Computed values

compound & case & method & remark & result \\
\hline
HF2⁻-induced Ge-H bond rupture in the GeH2(SiH3)-H cluster of SiGe, with NH4⁺, in water & 3 extra explicit H2O, [preassociated etchant] = 1 M, direct route, no adduct & LC-ωPBE-D3(BJ)/SMD//B3LYP-D4 & this method missed its lab check; ωB97M-V's barriers for Ge and SiGe are far above those from measured etch rates & overall free-energy barrier ΔG‡ (25 °C, largest climb from the reactants or any earlier minimum) 135.4 kJ/mol; log10 of the Eyring rate constant per bond (s⁻¹) at 25 °C and 1 M preassociated etchant -10.9 \\
wet-chemical Ge-Si bond oxidation in SiGe (Ge(SiH3)2(OH)-SiH3 cluster) by aqueous H2O2 containing HF & 3 additional explicit water molecules, 1 M preassociated etchant, stepwise oxidation & LC-ωPBE-D3(BJ)/SMD//B3LYP-D4 & this method missed its lab check; ωB97M-V's barriers for Ge and SiGe are far above those from measured etch rates & overall free-energy barrier ΔG‡ (25 °C, largest climb from the reactants or any earlier minimum) 118.1 kJ/mol; log10 of the Eyring rate constant per bond (s⁻¹) at 25 °C and 1 M preassociated etchant -7.9 \\
aqueous cleavage of the Sn-O bond of Sn(OH)3-OIn(OH)2(H2O) (a cluster model of an oxide of In, Ga, Zn or Sn, such as IGZO or ITO) by water & hydrolytic cleavage in neat water with 3 additional explicit waters & ωB97M-V/C-PCM//B3LYP-D4 & this method missed its lab check; the metal has fewer neighbors than in many solids, so may react far more easily than its film; the metal may hold too few waters; ωB97M-V's barriers on metals are below measured ones; forms with a further bridge, which can be much lower, were left out & overall free-energy barrier ΔG‡ (25 °C, largest climb from the reactants or any earlier minimum) 41.7 kJ/mol; log10 of the per-bond transition state theory rate in s⁻¹ at 25 °C in pure H2O 5.5 \\
aqueous cleavage of the Ge-Si bond of GeH2-Si on an edge of a ten-atom cage cut from silicon and capped with H, as on a (100) face, with Si elsewhere (a cluster model of SiGe) by HF2⁻ & extra explicit H2O: 3, etchant: 1 mol/L, pathway: direct, no adduct & r²SCAN-D4/SMD//B3LYP-D4 & this method missed its lab check; ωB97M-V's barriers for Ge and SiGe are far above those from measured etch rates & overall free-energy barrier ΔG‡ (25 °C, largest climb from the reactants or any earlier minimum) 151.3 kJ/mol; log10(k_Eyring/s⁻¹) per bond at 25 °C with 1 mol/L etchant -13.7 \\
the aqueous cleavage of the Si-N bond of Si(OPO(OH)2)(OH)2-NHSiH3 (a cluster model of nitride in phosphoric acid) by F⁻ with NH4⁺ & 3 further explicit waters, etchant at 1 mol/L, its parts already together, associative path & LC-ωPBE-D3(BJ)/SMD//B3LYP-D4 & this method missed its lab check; a deeper minimum may come first, from which it would be higher; ωB97M-V's Si-N barriers are far below those from measured etch rates & overall free-energy barrier ΔG‡ (25 °C, largest climb from the reactants or any earlier minimum) 38.5 kJ/mol; log10 of the Eyring rate constant per bond (s⁻¹) at 25 °C and 1 M preassociated etchant 6.1 \\
aqueous cleavage of the Si-As bond of SiH2(OH)-AsH2 (a cluster model of arsenic-doped silicon) by HF with H3O⁺ & extra explicit H2O: 3, etchant: 1 mol/L, preassociated, mechanism: associative & r²SCAN-D4/SMD//B3LYP-D4 & this method missed its lab check & overall free-energy barrier ΔG‡ (25 °C, largest climb from the reactants or any earlier minimum) 52.6 kJ/mol; log10 of the Eyring rate constant per bond (s⁻¹) at 25 °C and 1 M preassociated etchant 3.6 \\
rupture of the Si–H bond on acid (H3O⁺) hydrolysis of Si(OH)3-H in water & with 3 extra explicit water molecules and 1 M etchant, via an associative route & ωB97M-V/SMD//B3LYP-D4 & this method missed its lab check; probably too high, as the hydronium must stay beside the bond & overall free-energy barrier ΔG‡ (25 °C, largest climb from the reactants or any earlier minimum) 121.0 kJ/mol; log10(k_Eyring/s⁻¹) per bond at 25 °C with 1 mol/L etchant -8.4; per-bond log_10(k_TST/L mol⁻¹ s⁻¹) at 25 °C in the dilute limit -8.4 \\
GeH(SiH3)2–OH + H3O⁺(aq) (Ge–O acid hydrolysis, SiGe cluster model) & with 3 extra explicit water molecules and 1 M etchant, via an associative route & r²SCAN-D4/SMD//B3LYP-D4 & this method missed its lab check & overall free-energy barrier ΔG‡ (25 °C, largest climb from the reactants or any earlier minimum) 28.3 kJ/mol; log10(k_Eyring/s⁻¹) per bond at 25 °C with 1 mol/L etchant 7.8 \\
aqueous cleavage of the Si-Sb bond of SiF3-SbH2 (a cluster model of antimony-doped silicon) by HF & 3 additional explicit water molecules, 1 M etchant, associative pathway, not the lowest path found & ωB97M-V/C-PCM//B3LYP-D4 & this method missed its lab check & overall free-energy barrier ΔG‡ (25 °C, largest climb from the reactants or any earlier minimum) 72.3 kJ/mol \\
oxidation of the Ge–Si bond in the SiGe cluster model Ge(OH)F2-SiH3 by HO2⁻ in water & extra explicit H2O: 3, etchant: 1 mol/L, reaction type: multistep oxidation & LC-ωPBE-D3(BJ)/SMD//B3LYP-D4 & this method missed its lab check; ωB97M-V's barriers for Ge and SiGe are far above those from measured etch rates & Gibbs free energy barrier at 25 °C (largest rise from the reactants or any preceding minimum, including off-path minima) 98.3 kJ/mol; log10(k_Eyring/s⁻¹) per bond at 25 °C with 1 mol/L etchant -4.4 \\
aqueous-phase Ga–O bond scission by HF + H3O⁺ in the Ga2O3 model cluster Ga(OH)F(H2O)-OGa(OH)2(H2O) & with 3 extra waters treated explicitly, 1 mol L⁻¹ preassembled etchant, metal first coordinates the incoming group & ωB97M-V/C-PCM//B3LYP-D4 & this method missed its lab check; the metal has fewer neighbors than in many solids, so may react far more easily than its film; the metal may hold too few waters; ωB97M-V's barriers on metals are below measured ones; forms with a further bridge, which can be much lower, were left out & overall free-energy barrier ΔG‡ (25 °C, largest climb from the reactants or any earlier minimum) 51.0 kJ/mol; log10 of the Eyring rate constant per bond (s⁻¹) at 25 °C and 1 M preassociated etchant 3.9 \\
HF-mediated Hf–O bond scission in the HfO2 model cluster Hf(OH)3-OHf(OH)3 in water & 2 additional explicit waters, etchant concentration 1 mol/L, via initial coordination of the entering group to the metal & ωB97M-V/SMD//B3LYP-D4 & this method missed its lab check; the metal has fewer neighbors than in many solids, so may react far more easily than its film; the metal may hold too few waters; ωB97M-V's barriers on metals are below measured ones; forms with a further bridge, which can be much lower, were left out & overall free-energy barrier ΔG‡ (25 °C, largest climb from the reactants or any earlier minimum) 53.6 kJ/mol; log10(k_Eyring/s⁻¹) per bond at 25 °C with 1 mol/L etchant 3.4 \\
Ti–O bond cleavage in Ti(OH)F2-OTi(OH)3 (a cluster model of TiO2) by F⁻ in aqueous solution & 3 additional explicit waters, etchant concentration 1 mol/L, via initial coordination of the entering group to the metal & r²SCAN-D4/SMD//B3LYP-D4 & this method missed its lab check; the metal has fewer neighbors than in many solids, so may react far more easily than its film; the metal may hold too few waters; ωB97M-V's barriers on metals are below measured ones; forms with a further bridge, which can be much lower, were left out & overall free-energy barrier ΔG‡ (25 °C, largest climb from the reactants or any earlier minimum) 32.1 kJ/mol; log10(k_Eyring/s⁻¹) per bond at 25 °C with 1 mol/L etchant 7.2 \\
the aqueous oxidation of the Ge-Ge bond of Ge(OH)3-GeH3 (a cluster model of germanium) by H2O2 with HF & 3 further explicit waters, etchant at 1 mol/L, its parts already together, multistep oxidation & PBE0-D3(BJ)/SMD//B3LYP-D4 & this method missed its lab check; B3LYP-D4 and ωB97M-V disagree, so the saddle may be misplaced; ωB97M-V's barriers for Ge and SiGe are far above those from measured etch rates & overall free-energy barrier ΔG‡ (25 °C, largest climb from the reactants or any earlier minimum) 122.9 kJ/mol; log10 of the Eyring rate constant per bond (s⁻¹) at 25 °C and 1 M preassociated etchant -8.7 \\
NH3-assisted hydrolysis of the Si–C bond in Si(OSiH3)2(OH)-CH3 (a low-k organosilicate cluster model) in aqueous solution & with 3 extra explicit water molecules and 1 M etchant, via an associative route & r²SCAN-D4/SMD//B3LYP-D4 & this method missed its lab check & overall free-energy barrier ΔG‡ (25 °C, largest climb from the reactants or any earlier minimum) 149.8 kJ/mol; log10(k_Eyring/s⁻¹) per bond at 25 °C with 1 mol/L etchant -13.5 \\
aqueous-phase W–O bond scission in the WO3 cluster model WO2(OH)-OWO2OH by CH3COOH & 3 additional explicit waters, etchant concentration 1 mol/L, via initial coordination of the entering group to the metal & ωB97M-V/C-PCM//B3LYP-D4 & this method missed its lab check; the metal has fewer neighbors than in many solids, so may react far more easily than its film; the metal may hold too few waters; ωB97M-V's barriers on metals are below measured ones; forms with a further bridge, which can be much lower, were left out & overall free-energy barrier ΔG‡ (25 °C, largest climb from the reactants or any earlier minimum) 38.2 kJ/mol; log10(k_Eyring/s⁻¹) per bond at 25 °C with 1 mol/L etchant 6.1 \\
GaF2(H2O)–OGa(OH)2(H2O) + H3O⁺(aq) (Ga–O acid hydrolysis, Ga2O3 cluster model) & 3 more waters included explicitly, 1 mol dm⁻³ etchant, proceeds by hydrolysis & r²SCAN-D4/SMD//B3LYP-D4 & this method missed its lab check; the metal has fewer neighbors than in many solids, so may react far more easily than its film; the metal may hold too few waters; ωB97M-V's barriers on metals are below measured ones; forms with a further bridge, which can be much lower, were left out & overall free-energy barrier ΔG‡ (25 °C, largest climb from the reactants or any earlier minimum) 44.7 kJ/mol; log10(k_Eyring/s⁻¹) per bond at 25 °C with 1 mol/L etchant 5.0 \\
HF/H3PO4 attack on the Si–N bond of Si(OSiH3)2(NH2)–NHSiH3 (SiON cluster model) in water & extra explicit H2O: 3, etchant: 1 mol/L, preassociated, mechanism: associative & r²SCAN-D4/SMD//B3LYP-D4 & this method missed its lab check; probably overstates the barrier, as another protonated group would leave first; ωB97M-V's Si-N barriers are far below those from measured etch rates & overall free-energy barrier ΔG‡ (25 °C, largest climb from the reactants or any earlier minimum) 70.5 kJ/mol; log10 of the Eyring rate constant per bond (s⁻¹) at 25 °C and 1 M preassociated etchant 0.4 \\
OH⁻-induced splitting of GeH2(SiH3)-SiH3 (SiGe model cluster) at its Ge–Si bond under aqueous conditions & 1 extra explicit H2O, 1 M etchant, direct path, no adduct & PBE0-D3(BJ)/SMD//B3LYP-D4 & this method missed its lab check; with so few waters the barrier may be far off; ωB97M-V's barriers for Ge and SiGe are far above those from measured etch rates & overall free-energy barrier ΔG‡ (25 °C, largest climb from the reactants or any earlier minimum) 92.3 kJ/mol; log10(k_Eyring/s⁻¹) per bond at 25 °C with 1 mol/L etchant -3.4 \\
the aqueous oxidation of the Si-Si bond of SiF3-SiH(SiH3)2 (a cluster model of silicon) by peracetic acid & 3 further explicit waters, etchant at 1 mol/L, multistep oxidation & r²SCAN-D4/SMD//B3LYP-D4 & this method missed its lab check & overall free-energy barrier ΔG‡ (25 °C, largest climb from the reactants or any earlier minimum) 24.9 kJ/mol; log10(k_Eyring/s⁻¹) per bond at 25 °C with 1 mol/L etchant 8.4 \\
breaking of the Si-N bond of Si(SiH3)2(NH2)-NHSiH3 by HF2⁻ in water (silicon-rich nitride cluster model) & 3 additional explicit water molecules, 1 M etchant, associative pathway, not the lowest path found & ωB97M-V/C-PCM//B3LYP-D4 & this method missed its lab check; ωB97M-V's Si-N barriers are far below those from measured etch rates & overall free-energy barrier ΔG‡ (25 °C, largest climb from the reactants or any earlier minimum) 52.1 kJ/mol \\
acidic hydrolysis of the Si-Si bond of SiH(OH)2-SiH3 (Si cluster model) by H3O⁺(aq) & 3 additional explicit water molecules, 1 M etchant, associative pathway, not the lowest path found & DLPNO-CCSD(T)/CBS//B3LYP-D4 plus ωB97M-V/SMD solvation & this method missed its lab check; probably too high, as the hydronium must stay beside the bond & overall free-energy barrier ΔG‡ (25 °C, largest climb from the reactants or any earlier minimum) 162.3 kJ/mol \\
OH⁻-induced Ge-H bond rupture in the Ge(SiH3)3-H cluster of SiGe, with N(CH3)4⁺, in water & with 3 extra waters treated explicitly, 1 mol L⁻¹ preassembled etchant, via an associative path other than the lowest path identified & ωB97M-V/C-PCM//B3LYP-D4 & this method missed its lab check; rough, as a constrained structure stands in for a saddle; ωB97M-V's barriers for Ge and SiGe are far above those from measured etch rates & overall free-energy barrier ΔG‡ (25 °C, largest climb from the reactants or any earlier minimum) 124.4 kJ/mol \\
H3PO4-mediated Si–O bond scission in aqueous SiF3-OTi(OH)3 (a molecular model of titanium silicate) & with 3 extra explicit water molecules and 1 M etchant, via an associative route & r²SCAN-D4/SMD//B3LYP-D4 & this method missed its lab check; the vibrations don't confirm a saddle; the metal has fewer neighbors than in many solids, so may react far more easily than its film; the metal may hold too few waters; forms with a further bridge, which can be much lower, were left out & overall free-energy barrier ΔG‡ (25 °C, largest climb from the reactants or any earlier minimum) 46.0 kJ/mol; log10(k_Eyring/s⁻¹) per bond at 25 °C with 1 mol/L etchant 4.7 \\